Simulation summary

We ran PET-OMat-S (machine-learned potential) on Cd$_4$Zn$_4$Se$_7$Te (space group P3m1, trigonal) and found that its elastic stiffness coefficient c$_{44}$ is 15.68 GPa and its polycrystalline Poisson's ratio ν (Hill average) is 0.328.

We ran TASK on a Pd atom occupying a Cd lattice site (Pd$_{Cd}$) in zincblende cadmium sulphide (1 out of 16) and found that its total spin magnetic moment of the cell is 2 μB and its maximum spin magnetic moment on a single atom is 0.984 μB.

We ran DFT (PBEsol) on the (010) surface of SbGaS2Te (space group Cc) (9.3 Å film) and found that its E$_{vac}$ − E$_{CBM}$ is 4.69 eV.

We ran DFT (PBEsol) on CaNi$_2$P$_4$ (space group Fddd, orthorhombic) (remark: without LO-TO splitting) and found that its ω$_{max}$(Γ) is 487 1/cm.

We ran mTASK on the (10-10) surface of Mg3RhAg2 (space group P-3m1) (3.9 Å film) and found that its N(E) within ~0.2 eV of E$_F$ is 0.325 states/eV per atom.

We ran rVV10 on a sheet of ZrReSe4 (space group C2/m) (1 layer) and found that its calculated VBM–CBM gap is 0.00 eV.

We ran DFT (r2SCAN) on Ni substituting for Ge in hexagonal-diamond Ge (space group P63/mmc) (1 in 48) (remark: doubtful) and found that its total spin magnetic moment of the cell is 0.250 μB and its maximum spin magnetic moment on a single atom is 0.120 μB.

When a Fe atom occupying a Ni lattice site (Fe$_{Ni}$) in Ni$_2$Cu$_4$Al$_9$ (space group P$\bar{3}$m1, trigonal) (1 out of 6) is calculated with hybrid DFT (HSE06), the N(E) within ~0.4 eV of E$_F$ is 0.169 states/eV per atom.

When a neutral Zn vacancy (site 2 of 3) in Y2AgZn4Al3 (space group P-4m2) (30-atom cell) is calculated with DFT-LDA, the N(E) within ~0.4 eV of E$_F$ is 0.467 states/eV per atom.

When ZrPt$_4$S$_5$Se$_5$ (space group Cm, monoclinic) is calculated with HSE06+D3(BJ), the calculated maximum bandgap in the neighbourhood of the Fermi energy is 0.649 eV and the calculated occupied-unoccupied gap is 0.649 eV.

We ran hybrid DFT (HSE06) on the (11-20) surface of RbScHgBr6 (space group P312) (3.5 Å film) and found that its calculated E$_g$^dir is 4.332 eV.

We ran DFT (r2SCAN) on a neutral vacancy on the K sublattice (V$_{K}$) (next to 2 Cs, 4 Cu, 5 K and 4 P) in CsK$_3$Cu$_2$P$_2$ (space group Pm, monoclinic) (supercell of 32 atoms) and found that its average nearest-neighbor outward relaxation at the defect site is -0.231 Å and its maximum change in position of a host atom is 2.775 Å.